DFT results

HISS run on extra oxygen atom in an interstitial position near the SiO2/SiC(11-20) boundary (4H polytype), interface 1, 0.8 Å into a-SiO2, charge 0: bonded to 2 Si, charge -2: bonded to 2 Si, E_F at VBM of 4H-SiC, against gas-phase O2 molecules (remark: one site in one model; the defect moves or rebonds away from this site; not checked against measurements) finished: formation energy (charge 0) = -1.24 eV
HISS run on interstitial hydrogen near the Si(001)/SiO2 interface (model 2), 3.9 Å into the amorphous SiO2 from interface 1, bonded to 1 H at charge +1, bonded to 1 H at charge -1, Fermi level at the VBM of Si, against H2 molecules (remark: one site in one model; its rebonding leaves an atom further out short of a bond; the defect moves or rebonds away from this site; not checked against measurements) finished: formation energy (charge +1) = -0.53 eV, formation energy (charge 0) = -0.19 eV, formation energy (charge -1) = 1.02 eV